Calculated properties

Calculations on Li replacing Zn neighboring the H interstitial in monoclinic InGaZnO4 (P2/m, monoclinic) (Ga and Zn ordered in rows, charge +1, spin 1/2, about C1 symmetry, nucleus: O with 2 Ga at 1.97 to 1.98 Å and 1 Li at 2.01 Å, with the most spin) with HSE yield a ¹⁷O A-tensor eigenvalue of smallest magnitude of 68.0 MHz, a ¹⁷O HFC principal value A_ii (second largest in magnitude) of 70.0 MHz, an oxygen-17 hyperfine interaction tensor eigenvalue farthest from zero of -295 MHz and a core-polarisation term of the isotropic ¹⁷O HFCC of 104 MHz.
Calculations on B replacing Si neighboring B replacing Si in α-quartz SiO2 (charge -1, spin 1/2, about C1 symmetry, nucleus: O with 1 B at 1.43 Å and 1 Si at 1.59 Å, 2.4 Å from the atom with the most spin) with HSE yield a ¹⁷O A-tensor eigenvalue of smallest magnitude of 1.32 MHz, a ¹⁷O HFC principal value A_ii (second largest in magnitude) of 1.79 MHz, an oxygen-17 hyperfine interaction tensor eigenvalue farthest from zero of -16.0 MHz and a core-polarisation term of the isotropic ¹⁷O HFCC of 4.53 MHz.
With HSE, we obtain for Al replacing La in hexagonal La2O3 (charge +1, spin 1/2, about Cs symmetry, nucleus: O with 1 Al at 1.80 Å and 3 La at 2.53 to 2.72 Å, 3.01 Å from the atom with the most spin, mean of 2 alike) a ¹⁷O A-tensor eigenvalue of smallest magnitude of 1.58 MHz, a ¹⁷O HFC principal value A_ii (second largest in magnitude) of 1.81 MHz, an oxygen-17 hyperfine interaction tensor eigenvalue farthest from zero of -16.0 MHz and a core-polarisation term of the isotropic ¹⁷O HFCC of 4.87 MHz.
With HSE, we obtain for an indium–oxygen divacancy in bixbyite In2O3 (charge 0, spin 1/2, on the In site with 6 O at a mean 2.19 Å, about C1 symmetry, nucleus: O with 4 In at 2.18 to 2.24 Å, 2.66 Å from the atom with the most spin) (remark: this charge is never the stable one) a ¹⁷O A-tensor eigenvalue of smallest magnitude of -1.11 MHz, a ¹⁷O HFC principal value A_ii (second largest in magnitude) of -1.49 MHz, an oxygen-17 hyperfine interaction tensor eigenvalue farthest from zero of -33.6 MHz and a core-polarisation term of the isotropic ¹⁷O HFCC of 9.01 MHz.
With HSE, we obtain for Al on Hf's site in HfO2 (Pca21) (charge +1, spin 1, about C1 symmetry, nucleus: O with 3 Hf at 2.02 to 2.20 Å, 2.65 Å from the atom with the most spin) (remark: a lower, rearranged state exists; the electron may be partly the host's own) a ¹⁷O A-tensor eigenvalue of smallest magnitude of 0.29 MHz, a ¹⁷O HFC principal value A_ii (second largest in magnitude) of 0.64 MHz, an oxygen-17 hyperfine interaction tensor eigenvalue farthest from zero of -14.2 MHz and a core-polarisation term of the isotropic ¹⁷O HFCC of 4.11 MHz.
With HSE, we obtain for C replacing O neighboring the H interstitial in corundum (Al2O3) (charge 0, spin 1/2, about C1 symmetry, nucleus: O with 4 Al at 1.84 to 2.04 Å, 2.59 Å from the atom with the most spin) a ¹⁷O A-tensor eigenvalue of smallest magnitude of -17.0 MHz, a ¹⁷O HFC principal value A_ii (second largest in magnitude) of -17.1 MHz, an oxygen-17 hyperfine interaction tensor eigenvalue farthest from zero of -38.0 MHz and a core-polarisation term of the isotropic ¹⁷O HFCC of 5.19 MHz.
With HSE, we obtain for N replacing O in zircon-type HfSiO4 (charge +2, spin 1/2, about C1 symmetry, nucleus: O with 1 Si at 1.60 Å and 2 Hf at 2.14 to 2.31 Å, 2.8 Å from the atom with the most spin) (remark: a lower, rearranged state exists) a ¹⁷O A-tensor eigenvalue of smallest magnitude of 0.88 MHz, a ¹⁷O HFC principal value A_ii (second largest in magnitude) of 1.01 MHz, an oxygen-17 hyperfine interaction tensor eigenvalue farthest from zero of -12.9 MHz and a core-polarisation term of the isotropic ¹⁷O HFCC of 3.62 MHz.
Calculations on Sb replacing Zn in wurtzite ZnO (charge +2, spin 1/2, about C3v symmetry, nucleus: O with 1 Sb at 1.99 Å and 3 Zn at 2.08 to 2.10 Å, 1.99 Å from the atom with the most spin, mean of 3 alike) with HSE (remark: this charge is never the stable one) yield a ¹⁷O A-tensor eigenvalue of smallest magnitude of -104 MHz, a ¹⁷O HFC principal value A_ii (second largest in magnitude) of -105 MHz, an oxygen-17 hyperfine interaction tensor eigenvalue farthest from zero of -180 MHz and a core-polarisation term of the isotropic ¹⁷O HFCC of 18.4 MHz.
Calculations on a Mg monovacancy neighboring the H interstitial in rock-salt MgO (charge +1, spin 1, about Cs symmetry, nucleus: O with 6 Mg at 2.08 to 2.14 Å, 2.94 Å from the atom with the most spin, mean of 4 alike) with HSE (remark: HSE06, which gave the structure, may spread the hole too far) yield a ¹⁷O A-tensor eigenvalue of smallest magnitude of 1.55 MHz, a ¹⁷O HFC principal value A_ii (second largest in magnitude) of 1.58 MHz, an oxygen-17 hyperfine interaction tensor eigenvalue farthest from zero of -6.12 MHz and a core-polarisation term of the isotropic ¹⁷O HFCC of 2.04 MHz.
Calculations on the N interstitial in monoclinic HfZrO4 (Pc, monoclinic) (polar orthorhombic phase, Hf and Zr in alternate (001) planes, charge +2, spin 1/2, about C1 symmetry, nucleus: O with 1 N at 1.31 Å, 2 Hf at 2.17 to 2.29 Å and 1 Zr at 2.74 Å, 1.31 Å from the atom with the most spin) with HSE yield a ¹⁷O A-tensor eigenvalue of smallest magnitude of 16.8 MHz, a ¹⁷O HFC principal value A_ii (second largest in magnitude) of 19.0 MHz, an oxygen-17 hyperfine interaction tensor eigenvalue farthest from zero of -89.7 MHz and a core-polarisation term of the isotropic ¹⁷O HFCC of 27.7 MHz.
Calculations on a Si monovacancy in sinoite (Si2N2O) (charge -3, spin 1/2, about C1 symmetry, nucleus: O with 2 Si at 1.61 to 1.67 Å, 2.73 Å from the atom with the most spin) with HSE yield a ¹⁷O A-tensor eigenvalue of smallest magnitude of -3.20 MHz, a ¹⁷O HFC principal value A_ii (second largest in magnitude) of -3.33 MHz, an oxygen-17 hyperfine interaction tensor eigenvalue farthest from zero of -8.83 MHz and a core-polarisation term of the isotropic ¹⁷O HFCC of 1.19 MHz.